Calculations on a Ra-on-K substitution (site 3 of 3) in K₂O₃S (P-3m1, trigonal) (site fraction 1/12) with HSE06 yield a total spin magnetic moment of the cell of 1 μ_B and a max. atomic spin moment m_s of 0.089 μ_B. With LDA, we obtain for B substituting for Ge in kesterite Cu2ZnGeS4 (I-4) (1 in 4) (remark: doubtful) a total spin magnetic moment of the cell of 0.137 μ_B and a max. atomic spin moment m_s of 0.014 μ_B. Calculations on a Zr-on-La substitution (site 1 of 2) in ordered LaTa₀.₅Nb₀.₅O₄ (P2, monoclinic) (site fraction 1/4) with PBEsol+SOC yield a total spin magnetic moment of the cell of 0.980 μ_B, a max. atomic spin moment m_s of 0.618 μ_B and a maximum absolute site-resolved orbital moment m_orb of 0.006 μ_B. Calculations on a neutral Br interstitial in CsSnFBr2 (P-1) (30-atom cell) with LDA yield a total spin magnetic moment of the cell of 1 μ_B and a max. atomic spin moment m_s of 0.366 μ_B. Calculations on a Cd-on-Li substitution (site 2 of 2) in Li₂O₄RhSc (P2/m, monoclinic) (site fraction 1/8) with r2SCAN yield a total spin magnetic moment of the cell of 1 μ_B and a max. atomic spin moment m_s of 0.189 μ_B. With r2SCAN, we obtain for a Ge-on-Al substitution in a sheet of Al₂MgSe₄ (site fraction 1/8) (remark: doubtful: the moment doesn't fit the electron count, so bands are partly filled on this k-mesh) a total spin magnetic moment of the cell of 0.556 μ_B and a max. atomic spin moment m_s of 0.114 μ_B. Calculations on a Ta-on-Hg substitution in tiemannite (HgSe) (site fraction 1/16) with r²SCAN+D3(BJ)-ATM (remark: doubtful: the moment doesn't fit the electron count, so bands are partly filled on this k-mesh) yield a total spin magnetic moment of the cell of 1.25 μ_B and a max. atomic spin moment m_s of 0.554 μ_B. With PBEsol, we obtain for Ga substituting for Zn in Zn3Si3WO12 (R3) (1 in 6) a total spin magnetic moment of the cell of 1 μ_B and a max. atomic spin moment m_s of 0.256 μ_B.